Xe + La system (two neutral atoms in free space), lowest-lying state found, unrestricted orbitals; scalar-relativistic LDA (remark: unlike r2SCAN's); difference between the numbers of majority- and minority-spin electrons at 3.5 Å 1; difference between the numbers of majority- and minority-spin electrons at 3.75 Å 1
amorphous multicomponent oxide with In, Ga and Zn cations in a mole ratio of 3:1:2, O atom (bonded to 1 Ga and 3 Zn; 3.48 Å from the defect) at interstitial H (charge -1; as a hydroxyl; nearest metals Ga at 2.3 Å, In at 2.7 Å, In at 2.7 Å, Zn at 3.1 Å and In at 3.2 Å); DFT (r2SCAN) (remark: not checked against measurements; a learned potential made the glass; metals trap two of the electrons, and in HSE06 such forms are almost never as stable as charge +1; includes a lasting rearrangement of the glass; without the cell's charged background, about 0.2 eV higher per unit of positive charge; with the core hole its sign may differ); O 1s BE shift (initial state only) vs. mean O BE of the defect-free film 0.08 eV; initial-state ΔBE(O 1s) vs. the same atom without the defect 0.29 eV
formation of Rh(CH$_2$CHCH$_2$)$_2$(N(CH$_3$)$_2$) and SiH$_3$CH$_2$CHCH$_2$ from Rh(CH$_2$CHCH$_2$)$_3$ and SiH$_3$N(CH$_3$)$_2$ by gas-phase ligand exchange; PW6B95-D3(BJ)//ωB97X-D3(BJ) (remark: not checked against measurements); relative enthalpy ΔH of the singlet TS in step 2 of 2 at 298 K (separated reactants as zero) 119.9 kJ mol⁻¹
o-HfO$_2$ in Pca2$_1$, point defect $\mathrm{V_{O}}$, charge +1, spin 1/2, on the O site with 3 Hf at a mean 2.10 Å, about C1 symmetry, nucleus: O with 3 Hf at 2.05 to 2.14 Å, 3.24 Å from the atom with the most spin, mean of 2 alike; DD-PBE0 on HSE06 geometries (remark: the electron may be partly the host's own); isotropic hyperfine interaction with the oxygen-17 nucleus -12.4 MHz; anisotropic part b of the ¹⁷O hyperfine interaction (A∥ = a$_{iso}$ + 2b) -3.65 MHz; quadrupolar coupling constant χ of oxygen-17 1.18 MHz; spin density integrated over the atom's Voronoi cell 0.049 electrons
cyclo[C(O)CHCHCHCHCHCHCH]* → cyclo[C(O)CCHCHCHCHCHCH]* + H* on Cu(111); r²SCAN+rVV10//rev-vdW-DF2 (remark: not checked against measurements); reaction energy with each species adsorbed separately 0.82 eV
gas-phase reaction SeHPh → Se + C6H6; CCSD(T)//PBE0-D3(BJ) (remark: not checked against measurements; the products need a change of spin); ΔH‡ (298 K), one step 195.1 kJ mol⁻¹
alpha-SnO, point defect $\mathrm{Ti_{Sn}}$; DD-RSH-CAM (remark: this charge state isn't settled); nearest-neighbour Ti–O distance, charge state +1 1.94 Å; titanium displacement from the lattice site in the +1 charge state 0.52 Å
Sc-substituted rutile TiO$_2$ (8-f.u. supercell, 2 Sc_Ti, 1 oxygen vacancy), (110) film commensurately strained to a MoO$_2$ substrate, minimum-energy configuration among those examined, Cm symmetry, ideal rutile axes ordered a ≤ b; DFT (LDA) (remark: the same calculation in PBEsol on the r2SCAN+rVV10 structure missed its lab check; for one orientation of the dopants); optical dielectric constant along the a axis 5.25; bb component of the electronic dielectric tensor 5.20; optical permittivity ε$_∞$ along c 6.09
AlTi in P4/mmm, unsupported (001) film with a thickness of 3.05 nm, made, indices of the four-atom cell, 15 atomic layers, both faces Al-terminated, 300 K, current along [100]; RPBE on rescaled r²SCAN geometries (remark: not checked against measurements); Sharvin conductance per width G$_{Sh}$/W at a Fermi-level offset of -0.2 eV 30.1 G₀/nm; Sharvin conductance per width G$_{Sh}$/W at a Fermi-level offset of -0.1 eV 30.7 G₀/nm; Sharvin conductance per width G$_{Sh}$/W at a Fermi-level offset of +0.1 eV 25.3 G₀/nm; Sharvin conductance per width G$_{Sh}$/W at a Fermi-level offset of +0.2 eV 23.7 G₀/nm
a-SiO$_2$ with an OH site density of 4.1 sites/nm², reaction C5H13O3Si* + H* → C5H14O3Si at a full inhibitor layer of trimethoxy(propyl)silane (bound by Si(nPr)(OMe)3 + H* → SiC5H13O2* + CH4O; 2.8 per nm²), 1.45 nm² supercell; transition-state theory on rev-vdW-DF2//r²SCAN+rVV10 (remark: r2SCAN+rVV10 missed its lab check on layers' densities and losses; a higher saddle may lie on the way; one patch of a glass that a learned potential made; the loss may only thin the layer; the slab has a lower form; with estimated vibrations); log10(r$_{net}$ / s⁻¹) per site at 150 °C, competing reactions neglected -26.2; log10(r$_{net}$ / s⁻¹) per site at 250 °C, competing reactions neglected -18.8; log10(r$_{net}$ / s⁻¹) per site at 350 °C, competing reactions neglected -13.7; log10(r$_{net}$ / s⁻¹) per site at 450 °C, competing reactions neglected -10.1
S in place of one Si atom in the top plane of the Ru/Si-terminated CsCl-type RuSi(110) surface, S relaxes off the site; BEEF-vdW on rescaled rev-vdW-DF2 geometries (remark: the same calculation in rev-vdW-DF2 missed its lab check on pure metals); substitutional formation energy E$_f$ (μ_S from gaseous H$_2$S minus H$_2$, μ_Si from bulk solid Si) 0.45 eV; segregation energy relative to the equivalent site 4.2 Å below the surface (negative if this site is favored) -1.79 eV
gaseous Ir(allyl)(chd), chd: 1,3-cyclohexadiene; PBE0-D3(BJ); permanent electric dipole moment 0.39 D; highest occupied molecular orbital (HOMO) energy -5.75 eV; calculated energy difference between the LUMO and the HOMO 4.40 eV; zero-point vibrational energy 512.3 kJ mol⁻¹; S⦵(298 K) 414 J/(mol K); harmonic frequency of the mode with the highest IR intensity 3033 cm⁻¹
TaC in Fm-3m, point defect $\mathrm{Co_{i}}$; DFT (r2SCAN) (remark: not checked against measurements); solution energy of Co relative to bulk Co 4.68 eV
lone titanium adatom on suspended monolayer 1H-MoSe$_2$ with one Mo and three of its coordinating Se atoms missing, cut from the upper surface, at the site where it settles coming from above; r²SCAN+rVV10; Ti Bader charge 1.38 e; Hirshfeld-partitioned spin magnetization on Ti 0.00 μB; N↑ − N↓ 0 μB; r$_{min}$(Ti–Se) 2.47 Å; r$_{min}$(Ti–Mo) 2.77 Å
beta-Ga$_2$O$_3$, point defect $\mathrm{As_{O}}$, on O bonded to 4 Ga at 2.01 Å on average, magnetization 1 μB per cell at charge +4 and 0 μB per cell at charge +3; HISS (remark: it has rearranged away from the named sites; one charge is never the lowest (negative U); an unsure charge correction; one vibration describes it poorly; the host also self-traps holes; such barriers missed their lab check, and real ones can be far lower); classical activation energy for hole capture at charge +3, from the CC diagram 0.12 eV; Marcus barrier height for hole trapping at the defect with charge +3 0.06 eV
vertical heterostructure of WS$_2$, MoS$_2$ and WS$_2$ monolayers stacked AbA BaB AbA from the bottom up, bottom-up stacking notation, uppercase anions, strained into a commensurate 1×1 cell; HSE06 on r²SCAN+rVV10 geometries (remark: not checked against measurements); proportion of the conduction-band-edge state localised in layer 2 from the bottom 100 %; proportion of the conduction-band-edge state localised in layer 3 from the bottom 0.00 %